Relaxed structures from a DFT study of SiH2I2 adsorbed on Si-terminated NiSi2(111) precovered with 7.8 Cl per nm²

They can include metastable forms and reference structures, such as a clean host or a free molecule. Learned potentials proposed many of the starting structures, and made any amorphous part.

A slab (Cl9H2I2Ni36Si73), relaxed in rev-vdW-DF2 with the first 54 atoms held:
122
Lattice="11.5344 0 0 -5.7672 9.9891 0 0 0 32.5" pbc="T T F"
Si 0 2.22 6
Si 3.845 2.22 6
Si 7.69 2.22 6
Si -1.922 5.55 6
Si 1.922 5.55 6
Si 5.767 5.55 6
Si -3.845 8.879 6
Si 0 8.879 6
Si 3.845 8.879 6
Ni 1.922 1.11 6.785
Ni 5.767 1.11 6.785
Ni 9.612 1.11 6.785
Ni 0 4.44 6.785
Ni 3.845 4.44 6.785
Ni 7.69 4.44 6.785
Ni -1.922 7.769 6.785
Ni 1.922 7.769 6.785
Ni 5.767 7.769 6.785
Si 0 0 7.57
Si 3.845 0 7.57
Si 7.69 0 7.57
Si -1.922 3.33 7.57
Si 1.922 3.33 7.57
Si 5.767 3.33 7.57
Si -3.845 6.659 7.57
Si 0 6.659 7.57
Si 3.845 6.659 7.57
Si 1.922 1.11 9.139
Si 5.767 1.11 9.139
Si 9.612 1.11 9.139
Si 0 4.44 9.139
Si 3.845 4.44 9.139
Si 7.69 4.44 9.139
Si -1.922 7.769 9.139
Si 1.922 7.769 9.139
Si 5.767 7.769 9.139
Ni 0 0 9.924
Ni 3.845 0 9.924
Ni 7.69 0 9.924
Ni -1.922 3.33 9.924
Ni 1.922 3.33 9.924
Ni 5.767 3.33 9.924
Ni -3.845 6.659 9.924
Ni 0 6.659 9.924
Ni 3.845 6.659 9.924
Si 0 2.22 10.709
Si 3.845 2.22 10.709
Si 7.69 2.22 10.709
Si -1.922 5.55 10.709
Si 1.922 5.55 10.709
Si 5.767 5.55 10.709
Si -3.845 8.879 10.709
Si 0 8.879 10.709
Si 3.845 8.879 10.709
Si -1.896 3.315 12.302
Si 1.949 3.315 12.302
Si 5.794 3.315 12.302
Si -3.819 6.645 12.302
Si 0.026 6.645 12.302
Si 3.871 6.645 12.302
Si -5.742 9.975 12.302
Si -1.896 9.975 12.302
Si 1.948 9.974 12.302
Ni 0.027 2.205 13.029
Ni 3.873 2.205 13.029
Ni 7.718 2.204 13.028
Ni -1.895 5.534 13.028
Ni 1.95 5.534 13.028
Ni 5.795 5.534 13.029
Ni -3.818 8.864 13.028
Ni 0.027 8.864 13.028
Ni 3.872 8.864 13.029
Si 1.949 1.096 13.822
Si 5.795 1.095 13.824
Si 9.639 1.095 13.825
Si 0.027 4.425 13.825
Si 3.871 4.425 13.824
Si 7.717 4.424 13.824
Si -1.895 7.754 13.824
Si 1.949 7.754 13.825
Si 5.794 7.754 13.822
Si 0.047 2.195 15.514
Si 3.894 2.194 15.514
Si 7.738 2.193 15.514
Si -1.875 5.523 15.513
Si 1.97 5.524 15.513
Si 5.815 5.522 15.514
Si -3.799 8.854 15.513
Si 0.048 8.853 15.513
Si 3.891 8.853 15.514
Ni 1.972 1.084 16.067
Ni 5.818 1.084 16.07
Ni 9.661 1.083 16.071
Ni 0.048 4.414 16.072
Ni 3.893 4.413 16.069
Ni 7.739 4.411 16.07
Ni -1.874 7.743 16.069
Ni 1.97 7.743 16.072
Ni 5.815 7.742 16.068
Si -1.874 3.303 16.975
Si 1.97 3.305 16.97
Si 5.815 3.303 16.975
Si -3.796 6.632 16.966
Si 0.046 6.634 16.975
Si 3.892 6.633 16.97
Si -5.718 9.962 16.97
Si -1.873 9.963 16.966
Si 1.971 9.962 16.975
Cl -1.875 3.302 19.046
Cl 1.967 3.303 19.04
Cl 5.807 3.308 19.045
Cl -3.815 6.628 19.036
Cl 0.035 6.641 19.048
Cl 3.892 6.638 19.04
Cl -5.714 9.961 19.04
Cl -1.878 9.982 19.036
Cl 1.972 9.965 19.046
H -2.636 8.181 21.508
I 2.105 1.138 22.398
I 5.832 7.613 22.401
Si -3.506 8.687 22.601
H -2.955 8.369 23.943

A slab (Cl9H2I2Ni36Si73), relaxed in rev-vdW-DF2 with the first 54 atoms held:
122
Lattice="11.5344 0 0 -5.7672 9.9891 0 0 0 32.5" pbc="T T F"
Si 0 2.22 6
Si 3.845 2.22 6
Si 7.69 2.22 6
Si -1.922 5.55 6
Si 1.922 5.55 6
Si 5.767 5.55 6
Si -3.845 8.879 6
Si 0 8.879 6
Si 3.845 8.879 6
Ni 1.922 1.11 6.785
Ni 5.767 1.11 6.785
Ni 9.612 1.11 6.785
Ni 0 4.44 6.785
Ni 3.845 4.44 6.785
Ni 7.69 4.44 6.785
Ni -1.922 7.769 6.785
Ni 1.922 7.769 6.785
Ni 5.767 7.769 6.785
Si 0 0 7.57
Si 3.845 0 7.57
Si 7.69 0 7.57
Si -1.922 3.33 7.57
Si 1.922 3.33 7.57
Si 5.767 3.33 7.57
Si -3.845 6.659 7.57
Si 0 6.659 7.57
Si 3.845 6.659 7.57
Si 1.922 1.11 9.139
Si 5.767 1.11 9.139
Si 9.612 1.11 9.139
Si 0 4.44 9.139
Si 3.845 4.44 9.139
Si 7.69 4.44 9.139
Si -1.922 7.769 9.139
Si 1.922 7.769 9.139
Si 5.767 7.769 9.139
Ni 0 0 9.924
Ni 3.845 0 9.924
Ni 7.69 0 9.924
Ni -1.922 3.33 9.924
Ni 1.922 3.33 9.924
Ni 5.767 3.33 9.924
Ni -3.845 6.659 9.924
Ni 0 6.659 9.924
Ni 3.845 6.659 9.924
Si 0 2.22 10.709
Si 3.845 2.22 10.709
Si 7.69 2.22 10.709
Si -1.922 5.55 10.709
Si 1.922 5.55 10.709
Si 5.767 5.55 10.709
Si -3.845 8.879 10.709
Si 0 8.879 10.709
Si 3.845 8.879 10.709
Si -1.895 3.314 12.302
Si 1.949 3.313 12.302
Si 5.794 3.313 12.302
Si -3.818 6.644 12.302
Si 0.027 6.644 12.302
Si 3.872 6.644 12.302
Si -5.741 9.974 12.302
Si -1.896 9.974 12.302
Si 1.949 9.974 12.302
Ni 0.028 2.203 13.029
Ni 3.873 2.203 13.028
Ni 7.718 2.203 13.029
Ni -1.894 5.533 13.029
Ni 1.951 5.533 13.029
Ni 5.796 5.533 13.029
Ni -3.817 8.864 13.028
Ni 0.027 8.863 13.028
Ni 3.873 8.863 13.029
Si 1.95 1.094 13.828
Si 5.795 1.094 13.825
Si 9.64 1.094 13.827
Si 0.028 4.422 13.824
Si 3.873 4.422 13.824
Si 7.718 4.423 13.823
Si -1.895 7.754 13.823
Si 1.95 7.754 13.819
Si 5.795 7.754 13.821
Si 0.05 2.19 15.516
Si 3.894 2.189 15.514
Si 7.74 2.189 15.514
Si -1.871 5.52 15.513
Si 1.973 5.518 15.513
Si 5.82 5.519 15.513
Si -3.796 8.852 15.514
Si 0.048 8.851 15.512
Si 3.894 8.85 15.514
Ni 1.973 1.081 16.075
Ni 5.818 1.079 16.072
Ni 9.663 1.079 16.074
Ni 0.052 4.409 16.07
Ni 3.898 4.408 16.07
Ni 7.744 4.408 16.069
Ni -1.873 7.741 16.069
Ni 1.972 7.739 16.064
Ni 5.819 7.739 16.066
Si -1.87 3.3 16.975
Si 1.975 3.301 16.977
Si 5.82 3.299 16.968
Si -3.793 6.629 16.968
Si 0.049 6.63 16.964
Si 3.894 6.628 16.958
Si -5.717 9.958 16.977
Si -1.872 9.959 16.976
Si 1.973 9.957 16.974
Cl -1.867 3.305 19.045
Cl 1.973 3.321 19.049
Cl 5.833 3.301 19.041
Cl -3.811 6.623 19.038
Cl 0.052 6.633 19.032
Cl 3.883 6.655 19.027
Cl -5.721 9.946 19.048
Cl 1.972 9.945 19.045
Cl -1.875 9.96 19.048
H 4.309 4.25 21.389
I 1.764 5.925 22.486
I 5.69 6.98 22.476
Si 4.081 5.128 22.566
H 4.281 4.405 23.848

A slab (Cl9H2I2Ni36Si73), relaxed in rev-vdW-DF2 with the first 54 atoms held:
122
Lattice="11.5344 0 0 -5.7672 9.9891 0 0 0 32.5" pbc="T T F"
Si 0 2.22 6
Si 3.845 2.22 6
Si 7.69 2.22 6
Si -1.922 5.55 6
Si 1.922 5.55 6
Si 5.767 5.55 6
Si -3.845 8.879 6
Si 0 8.879 6
Si 3.845 8.879 6
Ni 1.922 1.11 6.785
Ni 5.767 1.11 6.785
Ni 9.612 1.11 6.785
Ni 0 4.44 6.785
Ni 3.845 4.44 6.785
Ni 7.69 4.44 6.785
Ni -1.922 7.769 6.785
Ni 1.922 7.769 6.785
Ni 5.767 7.769 6.785
Si 0 0 7.57
Si 3.845 0 7.57
Si 7.69 0 7.57
Si -1.922 3.33 7.57
Si 1.922 3.33 7.57
Si 5.767 3.33 7.57
Si -3.845 6.659 7.57
Si 0 6.659 7.57
Si 3.845 6.659 7.57
Si 1.922 1.11 9.139
Si 5.767 1.11 9.139
Si 9.612 1.11 9.139
Si 0 4.44 9.139
Si 3.845 4.44 9.139
Si 7.69 4.44 9.139
Si -1.922 7.769 9.139
Si 1.922 7.769 9.139
Si 5.767 7.769 9.139
Ni 0 0 9.924
Ni 3.845 0 9.924
Ni 7.69 0 9.924
Ni -1.922 3.33 9.924
Ni 1.922 3.33 9.924
Ni 5.767 3.33 9.924
Ni -3.845 6.659 9.924
Ni 0 6.659 9.924
Ni 3.845 6.659 9.924
Si 0 2.22 10.709
Si 3.845 2.22 10.709
Si 7.69 2.22 10.709
Si -1.922 5.55 10.709
Si 1.922 5.55 10.709
Si 5.767 5.55 10.709
Si -3.845 8.879 10.709
Si 0 8.879 10.709
Si 3.845 8.879 10.709
Si -1.895 3.314 12.302
Si 1.95 3.314 12.302
Si 5.795 3.314 12.302
Si -3.818 6.644 12.302
Si 0.027 6.644 12.302
Si 3.872 6.644 12.302
Si -5.74 9.973 12.302
Si -1.896 9.974 12.302
Si 1.949 9.973 12.302
Ni 0.029 2.203 13.028
Ni 3.873 2.204 13.029
Ni 7.719 2.203 13.029
Ni -1.894 5.533 13.029
Ni 1.951 5.533 13.028
Ni 5.795 5.533 13.028
Ni -3.817 8.863 13.029
Ni 0.028 8.863 13.029
Ni 3.873 8.863 13.028
Si 1.95 1.094 13.825
Si 5.795 1.094 13.822
Si 9.641 1.094 13.824
Si 0.028 4.423 13.824
Si 3.873 4.424 13.825
Si 7.717 4.424 13.824
Si -1.895 7.753 13.822
Si 1.95 7.753 13.824
Si 5.795 7.753 13.825
Si 0.051 2.19 15.514
Si 3.894 2.192 15.514
Si 7.741 2.191 15.514
Si -1.872 5.519 15.514
Si 1.972 5.521 15.513
Si 5.817 5.521 15.513
Si -3.796 8.85 15.514
Si 0.048 8.851 15.513
Si 3.895 8.85 15.513
Ni 1.974 1.08 16.071
Ni 5.818 1.081 16.067
Ni 9.665 1.081 16.07
Ni 0.052 4.408 16.07
Ni 3.895 4.412 16.072
Ni 7.741 4.41 16.069
Ni -1.872 7.739 16.067
Ni 1.973 7.74 16.069
Ni 5.817 7.739 16.072
Si -1.872 3.3 16.975
Si 1.974 3.3 16.975
Si 5.818 3.302 16.969
Si -3.795 6.629 16.969
Si 0.051 6.629 16.965
Si 3.894 6.631 16.975
Si -5.716 9.959 16.975
Si -1.871 9.959 16.97
Si 1.974 9.96 16.965
Cl -1.879 3.304 19.045
Cl 1.974 3.298 19.046
Cl 5.815 3.299 19.04
Cl -3.794 6.633 19.04
Cl 0.033 6.623 19.036
Cl 3.882 6.637 19.048
Cl -5.714 9.96 19.046
Cl -1.865 9.956 19.04
Cl 1.97 9.979 19.036
H 1.205 8.182 21.504
I 5.942 1.135 22.406
I -1.857 7.607 22.405
Si 0.337 8.684 22.601
H 0.893 8.363 23.94

A slab (Cl9H2I2Ni36Si73), relaxed in rev-vdW-DF2 with the first 54 atoms held:
122
Lattice="11.5344 0 0 -5.7672 9.9891 0 0 0 32.5" pbc="T T F"
Si 0 2.22 6
Si 3.845 2.22 6
Si 7.69 2.22 6
Si -1.922 5.55 6
Si 1.922 5.55 6
Si 5.767 5.55 6
Si -3.845 8.879 6
Si 0 8.879 6
Si 3.845 8.879 6
Ni 1.922 1.11 6.785
Ni 5.767 1.11 6.785
Ni 9.612 1.11 6.785
Ni 0 4.44 6.785
Ni 3.845 4.44 6.785
Ni 7.69 4.44 6.785
Ni -1.922 7.769 6.785
Ni 1.922 7.769 6.785
Ni 5.767 7.769 6.785
Si 0 0 7.57
Si 3.845 0 7.57
Si 7.69 0 7.57
Si -1.922 3.33 7.57
Si 1.922 3.33 7.57
Si 5.767 3.33 7.57
Si -3.845 6.659 7.57
Si 0 6.659 7.57
Si 3.845 6.659 7.57
Si 1.922 1.11 9.139
Si 5.767 1.11 9.139
Si 9.612 1.11 9.139
Si 0 4.44 9.139
Si 3.845 4.44 9.139
Si 7.69 4.44 9.139
Si -1.922 7.769 9.139
Si 1.922 7.769 9.139
Si 5.767 7.769 9.139
Ni 0 0 9.924
Ni 3.845 0 9.924
Ni 7.69 0 9.924
Ni -1.922 3.33 9.924
Ni 1.922 3.33 9.924
Ni 5.767 3.33 9.924
Ni -3.845 6.659 9.924
Ni 0 6.659 9.924
Ni 3.845 6.659 9.924
Si 0 2.22 10.709
Si 3.845 2.22 10.709
Si 7.69 2.22 10.709
Si -1.922 5.55 10.709
Si 1.922 5.55 10.709
Si 5.767 5.55 10.709
Si -3.845 8.879 10.709
Si 0 8.879 10.709
Si 3.845 8.879 10.709
Si -1.895 3.313 12.302
Si 1.95 3.314 12.302
Si 5.794 3.313 12.302
Si -3.817 6.643 12.302
Si 0.028 6.644 12.302
Si 3.872 6.643 12.302
Si -5.74 9.973 12.302
Si -1.895 9.974 12.302
Si 1.949 9.974 12.302
Ni 0.028 2.203 13.029
Ni 3.873 2.203 13.029
Ni 7.718 2.203 13.028
Ni -1.893 5.533 13.028
Ni 1.951 5.533 13.028
Ni 5.796 5.532 13.029
Ni -3.816 8.863 13.029
Ni 0.029 8.863 13.028
Ni 3.872 8.863 13.027
Si 1.951 1.094 13.825
Si 5.795 1.094 13.826
Si 9.64 1.093 13.824
Si 0.029 4.423 13.824
Si 3.872 4.423 13.825
Si 7.718 4.423 13.824
Si -1.893 7.753 13.821
Si 1.95 7.753 13.826
Si 5.794 7.753 13.819
Si 0.05 2.189 15.514
Si 3.895 2.19 15.516
Si 7.739 2.189 15.513
Si -1.869 5.519 15.51
Si 1.974 5.52 15.515
Si 5.816 5.519 15.513
Si 3.893 8.85 15.514
Si -3.795 8.85 15.513
Si 0.051 8.851 15.515
Ni 1.974 1.079 16.072
Ni 5.819 1.08 16.072
Ni 9.663 1.079 16.07
Ni 0.053 4.409 16.07
Ni 3.897 4.409 16.071
Ni 7.743 4.409 16.07
Ni -1.869 7.739 16.066
Ni 1.973 7.739 16.073
Ni 5.816 7.74 16.062
Si -1.87 3.299 16.968
Si 1.974 3.299 16.975
Si 5.819 3.3 16.973
Si -3.793 6.629 16.952
Si 0.051 6.629 16.973
Si 3.896 6.629 16.974
Si -5.717 9.959 16.972
Si -1.871 9.958 16.975
Si 1.974 9.959 16.976
Cl -1.861 3.284 19.041
Cl 1.971 3.303 19.045
Cl 5.814 3.306 19.045
Cl 0.036 6.629 19.044
Cl 3.908 6.632 19.043
Cl -3.829 6.682 19.021
Cl -5.719 9.952 19.041
Cl -1.876 9.952 19.044
Cl 1.972 9.964 19.046
H 7.64 4.23 21.336
H -1.886 5.652 21.467
Si 8.447 5.148 22.179
I 7.038 7.075 22.761
I 9.193 3.911 24.158

A slab (Cl9H2I2Ni36Si73), relaxed in rev-vdW-DF2 with the first 54 atoms held:
122
Lattice="11.5344 0 0 -5.7672 9.9891 0 0 0 32.5" pbc="T T F"
Si 0 2.22 6
Si 3.845 2.22 6
Si 7.69 2.22 6
Si -1.922 5.55 6
Si 1.922 5.55 6
Si 5.767 5.55 6
Si -3.845 8.879 6
Si 0 8.879 6
Si 3.845 8.879 6
Ni 1.922 1.11 6.785
Ni 5.767 1.11 6.785
Ni 9.612 1.11 6.785
Ni 0 4.44 6.785
Ni 3.845 4.44 6.785
Ni 7.69 4.44 6.785
Ni -1.922 7.769 6.785
Ni 1.922 7.769 6.785
Ni 5.767 7.769 6.785
Si 0 0 7.57
Si 3.845 0 7.57
Si 7.69 0 7.57
Si -1.922 3.33 7.57
Si 1.922 3.33 7.57
Si 5.767 3.33 7.57
Si -3.845 6.659 7.57
Si 0 6.659 7.57
Si 3.845 6.659 7.57
Si 1.922 1.11 9.139
Si 5.767 1.11 9.139
Si 9.612 1.11 9.139
Si 0 4.44 9.139
Si 3.845 4.44 9.139
Si 7.69 4.44 9.139
Si -1.922 7.769 9.139
Si 1.922 7.769 9.139
Si 5.767 7.769 9.139
Ni 0 0 9.924
Ni 3.845 0 9.924
Ni 7.69 0 9.924
Ni -1.922 3.33 9.924
Ni 1.922 3.33 9.924
Ni 5.767 3.33 9.924
Ni -3.845 6.659 9.924
Ni 0 6.659 9.924
Ni 3.845 6.659 9.924
Si 0 2.22 10.709
Si 3.845 2.22 10.709
Si 7.69 2.22 10.709
Si -1.922 5.55 10.709
Si 1.922 5.55 10.709
Si 5.767 5.55 10.709
Si -3.845 8.879 10.709
Si 0 8.879 10.709
Si 3.845 8.879 10.709
Si -1.895 3.314 12.302
Si 1.95 3.314 12.302
Si 5.794 3.314 12.302
Si -3.818 6.643 12.302
Si 0.027 6.643 12.302
Si 3.872 6.644 12.302
Si -5.74 9.973 12.302
Si -1.896 9.974 12.302
Si 1.949 9.973 12.302
Ni 0.029 2.204 13.028
Ni 3.873 2.204 13.029
Ni 7.718 2.203 13.028
Ni -1.894 5.532 13.029
Ni 1.951 5.533 13.029
Ni 5.795 5.533 13.028
Ni -3.817 8.863 13.029
Ni 0.028 8.863 13.028
Ni 3.873 8.863 13.028
Si 1.95 1.094 13.824
Si 5.795 1.094 13.824
Si 9.641 1.094 13.824
Si 0.028 4.423 13.824
Si 3.873 4.424 13.827
Si 7.717 4.423 13.825
Si -1.895 7.753 13.822
Si 1.951 7.753 13.824
Si 5.795 7.753 13.825
Si 0.051 2.191 15.514
Si 3.895 2.192 15.514
Si 7.74 2.191 15.513
Si -1.873 5.519 15.514
Si 1.973 5.521 15.514
Si 5.817 5.521 15.515
Si 0.049 8.85 15.512
Si -3.796 8.851 15.514
Si 3.895 8.851 15.514
Ni 1.974 1.081 16.069
Ni 5.819 1.08 16.07
Ni 9.665 1.081 16.069
Ni 0.052 4.41 16.069
Ni 3.897 4.41 16.073
Ni 7.74 4.409 16.072
Ni -1.873 7.739 16.066
Ni 1.973 7.74 16.07
Ni 5.817 7.74 16.071
Si -1.871 3.301 16.974
Si 1.973 3.3 16.974
Si 5.818 3.299 16.976
Si -3.795 6.629 16.971
Si 0.051 6.63 16.966
Si 3.894 6.631 16.976
Si -5.716 9.96 16.974
Si -1.872 9.96 16.966
Si 1.974 9.961 16.965
Cl -1.872 3.307 19.044
Cl 1.969 3.301 19.044
Cl 5.816 3.293 19.047
Cl -3.789 6.636 19.04
Cl 0.032 6.626 19.036
Cl 3.885 6.636 19.047
Cl -1.888 9.95 19.036
Cl -5.714 9.96 19.043
Cl 1.988 9.971 19.038
H 5.759 0.257 21.577
H 1.223 8.113 21.579
Si 0.243 8.971 22.296
I -1.879 7.746 22.447
I 1.156 9.5 24.506
